Calculated properties

We ran scalar-relativistic r²SCAN on an isolated pair of neutral Kr and Ru atoms (lowest electronic state found, positive if the Ru end is positive) (remark: the basis may hold a barely bound electron too tightly) and found that its dipole moment at R = 0.35 Å is -2.30 D.
We ran LAK on r²SCAN geometries on an O atom (bonded to 2 In and 2 Ga; to 1 In and 2 Ga without the defect; 2.69 Å from the defect) at interstitial H (charge -1; as H on metal; nearest metals Ga at 1.7 Å, Zn at 1.7 Å, In at 3.0 Å, Ga at 3.0 Å and In at 3.2 Å) in amorphous In-Ga-Zn-O (In:Ga:Zn = 2:2:1) (remark: such values missed their lab check; a learned potential made the glass; usually not the lowest form at this charge; includes a lasting rearrangement of the glass) and found that its electric quadrupole coupling constant C_Q of the O-17 nucleus is 2.92 MHz.
When the reaction Al(N(CH3)2)(CH3)* → Al(N(CH3)2)* + CH3* on Al-terminated γ-TiAl(110) is calculated with harmonic transition-state theory on RPBE//rev-vdW-DF2 (remark: only an estimate, as no saddle converged), the log₁₀ of the forward rate constant kf (s⁻¹) at 200 °C is 3.1, the log₁₀ of the forward rate constant kf (s⁻¹) at 300 °C is 4.7, the log₁₀ of the forward rate constant kf (s⁻¹) at 400 °C is 5.9 and the log10 kb (s⁻¹ per site, unit coverages) at 300 °C is 11.2.
We ran r2SCAN on an O atom (bonded to 4 Ga; 3.22 Å from the defect) at interstitial H (charge +1; as a hydroxyl; nearest metals Ga at 2.3 Å, Ga at 2.4 Å, Ga at 2.4 Å, Ga at 2.8 Å and Ga at 3.0 Å) in amorphous Ga₂O₃ (a-Ga₂O₃) (remark: such values missed their lab check; a learned potential made the glass) and found that its electric quadrupole coupling constant C_Q of the O-17 nucleus is -1.89 MHz and its electric-field-gradient (EFG) asymmetry η is 0.80.
When a Cu-for-In substitution in c-In₂O₃ (In site symmetry S₆, defect charge 0, 2 unpaired e⁻, N_def = 1e20 cm^-3) is calculated with HSE06 (partly with r²SCAN force constants) + T-matrix and Boltzmann transport (remark: the same calculation in r2SCAN missed its lab check; leaves out scattering by the defect's spin or reorientation), the lattice thermal conductivity at 300 K with defect scattering from the mass difference only is 12.5 W/m-K and the lattice thermal conductivity κL at 300 K including only the force-constant perturbation of the defect is 12.5 W/m-K.
We ran r2SCAN on sigma-9 (114)[11̄0] symmetric tilt grain boundary in bcc Mo containing F (Γ = 1/0.84 atoms/nm²) (remark: this method missed its lab check) and found that its segregation energy at the preferred site with respect to the substitutional position in bulk Mo (negative = exothermic) is -2.78 eV.
We ran scalar-relativistic r²SCAN on the isolated neutral Sr–Pb diatomic system (lowest electronic state found, interaction energy divided by the bare nuclear Coulomb repulsion) (remark: not checked against measurements) and found that its screening function φ(0.35 Å) is 0.0824, its screening function φ(0.4 Å) is 0.0650, its screening function φ(0.45 Å) is 0.0513, its screening function φ(0.5 Å) is 0.0407, its screening function φ(0.6 Å) is 0.0269 and its screening function φ(0.7 Å) is 0.0185.
When the transition state of the gas-phase protolysis Rh(C2H4)2(acac) + HCOOH → Rh(C2H4)2(HCOO) + Hacac (singlet path; Hacac: acetylacetone (enol), acac: acetylacetonate) is calculated with ωB97X-D3(BJ), the absolute frequency of the imaginary mode is 696 cm⁻¹ and the Σq_Hirshfeld (atoms of reactant 1) is 0.09 e.